First-principles data

Crystal	Symmetry	System	Method	Result
CdIn2SiP4	I-42m	-	a fit to the RPA's screening (on r²SCAN's bands)	inverse range of the screening 1.21 Å⁻¹
Nb2Ni(001)	P4_2/mnm	-	DFT-r2SCAN	work function 3.91 eV
Li4CrV3O8	R-3m	-	r²SCAN+U	largest atomic moment 2.39 μB; magnetisation 0.00 T; lead of parallel spins over the best other order -43 meV per magnetic atom
B2 RuAl(210)	-	-	DFT-r2SCAN	surface energy 2.69 J/m²
antifluorite Be2C	-	-	r²SCAN+rVV10	bulk modulus 208 GPa
Nb5MoNiCuB6(001)	Cm	spin polarisation off	DFT-r2SCAN	surface energy 2.87 J/m²
FeAl3	P4_2/mnm	-	DFT-HSE06	lattice thermal conductivity in its best direction at 300 K by the Boltzmann equation in HSE06 11.06 W/(m K); share of the lattice thermal conductivity in HSE06 at 300 K that is left in grains of 50 nm 52 %
PaRuGe	P2_1/m	-	DFT-r2SCAN	net moment 0.00 μB per atom
CaNH	R3m	-	vdW-DF3-opt2	density 2.75 g/cm³; energy above competing phases 36 meV/atom
Cd3In	Pm-3m	-	r²SCAN+rVV10	density 8.47 g/cm³; energy above competing phases 26 meV/atom; cohesive energy 1.63 eV/atom; states at Fermi level 0.30 per eV per atom
GaSiPN4	Cc	(100) surface	DFT-r2SCAN	surface energy 2.06 J/m²
Mg2NiGa	F-43m	-	DFT-r2SCAN	bulk modulus 82 GPa